DFT results

interstitial H near the Si0.5Ge0.5/Si(001) interface, with the Si0.5Ge0.5 pseudomorphic (depth 1.4 Å in Si0.5Ge0.5 from interface 1, 1 Ge + 1 Si neighbours for q = +1, 1 Si for q = -1) was studied in TASK (remark: one site in one model; one charge is only metastable; the same calculation in HSE06 missed its lab check), where its (0/-1) charge transition level above the VBM of Si0.5Ge0.5 equals -0.10 eV.
a Si dangling bond (backed by three C) with added SH near the interface of SiO2 on the polar faces of 4H-SiC (interface 1 (SiO2 on the silicon face, (0001), of 4H-SiC), 0.8 Å into the 4H-SiC) was studied in HSE06 (remark: one site in one model; shallow levels aren't counted; a lower structure may be missing; the passivant also bonds to other atoms), where its equilibrium defect charge at E_F − E_V = 0, referenced to the 4H-SiC valence band equals 1 e and its equilibrium defect charge with E_F aligned to the bottom of the conduction band of 4H-SiC equals 0.00 e.